We ran r2SCAN meta-GGA on substitutional vanadium on the hafnium site in rhombohedral Al₄Hf₂NbC₆ (#166) (1 in 8) (remark: doubtful) and found that its substitution energy E_sub is 2.21 eV.

When a neutral molybdenum-on-vanadium antisite defect (Mo_V) (next to 2 S and 4 Se) in orthorhombic MoVS₃Se (#25) (24-atom cell) is calculated with r2SCAN+D3(BJ), the avg. 1NN radial relaxation around the defect (+ outward, − inward) is 0.048 Å and the maximum host-atom displacement Δr_max is 0.058 Å.

We ran PBEsol0 on a neutral aluminum-on-arsenic antisite defect (Al_As) in trigonal GaAlAsSb (#156) (36-atom cell) (remark: doubtful) and found that its theoretical widest gap in the density of states around E_F is 0.633 eV and its theoretical energy separation between the highest filled and lowest empty states is 0.633 eV.

We ran r2SCAN meta-GGA on the (100) monoclinic ScAlGe surface (#12) (8.2 Å film) and found that its mean nearest-neighbour (NN) spacing is 2.644 Å, its film thickness t from the outermost nuclear positions is 6.643 Å and its closest atom–atom distance is 2.542 Å.

We ran vdW-DF3-opt1 on a neutral sodium-on-silver antisite defect (Na_Ag) in orthorhombic Na₄Ag₂PSb (#38) (32-atom cell, from the pure elements) (remark: doubtful: it includes the strain energy of another functional's geometry) and found that its formation enthalpy is 0.22 eV.

We ran HISS+SOC on a sheet of GaAlSe3 (Cmc21) (1 layer) and found that its EA is 3.73 eV.

When the (010) orthorhombic MnFe₃Co surface (#44) (5.2 Å film) is calculated with DFT (PBEsol), the mean nearest-neighbour (NN) spacing is 2.395 Å, the film thickness t from the outermost nuclear positions is 3.849 Å and the closest atom–atom distance is 2.378 Å.

When substitutional silicon on the gallium site (Si_Ga) in cubic ordered In₀.₇₅Ga₀.₂₅Bi (#215) (1 in 4) is calculated with HSE06 hybrid DFT, the substitution energy E_sub is 1.13 eV.

When the (11-20) rhombohedral PtBi₂Se surface (#166) (5.9 Å film) is calculated with HSE06 hybrid DFT, the theoretical energy band gap is 0.00 eV.

We ran r2SCAN meta-GGA on substitutional indium on the zinc site (In_Zn) (8-fold site) in monoclinic Ca₃Zn₄ (#12) (1 in 20) and found that its a-axis length is 5.990 Å, its b-axis lattice constant is 19.20 Å, its lattice parameter c is 3.975 Å, its mean dopant–neighbour distance over the 2 closest atoms is 2.731 Å and its relative change in volume per atom is 0.836 %.

When substitutional tin on the antimony site (Sn_Sb) (site 6 of 7) in trigonal In₂Al₆AsSb₇ (#156) (1 in 28) is calculated with DFT (PBEsol) (remark: doubtful: the moment doesn't fit the electron count, so bands are partly filled on this k-mesh), the total spin moment per cell is 0.545 μB and the largest atomic spin magnetic moment is 0.047 μB.

When substitutional fluorine on the oxygen site (F_O) (site 1 of 3) in rhombohedral LiBa₅Nb₄O₁₅ (#166) (1 in 15) is calculated with HSE06 hybrid DFT, the density of states N(E) averaged over approximately E_F ± 0.4 eV is 0.169 states/eV per atom.